Calculated properties

Calculations on Cr at the Σ11 (113)[1-10] symmetric tilt grain boundary in fcc Ir (one solute atom per 0.86 nm²) with r²SCAN (remark: not checked against measurements) yield a free-surface segregation energy from a substitutional site in bulk Ir (negative if bound) (solute at its most stable site on either fracture surface) of -0.15 eV.